{"compound": "ZrTaSnS6", "space_group": "Cm", "method": "DFT (LDA)", "remark": "doubtful: it includes the strain energy of another functional's geometry", "E_form [eV atom⁻¹]": -1.15}
{"compound": "BiSb3Te6", "system": "iodine at the tellurium position (site 5 of 6) in a sheet, 1 in 12", "method": "PBE+D3", "remark": "doubtful", "M_tot per cell [μB]": 0.165, "largest on-site spin moment [μB]": 0.024}